Task: estimate the HSE result for a (110)-oriented Ca2ZnN2 surface (I4/mmm) (top layer Ca2ZnN2, then Ca2ZnN2, from the bulk band edges).
Answer: electron affinity 2.3 eV

Q: What does r²SCAN give for Hf incorporated on the Si sublattice in β-Si3N4 (P63/m)?
A: The transition level above valence band (0/-1) is 4.09 eV.